{"compound": "YScLa₂O₆", "space_group": "P-3m1, #164", "method": "SevenNet-0 (machine-learned potential)", "remark": "without LO-TO splitting", "top optical phonon [cm-1]": 555}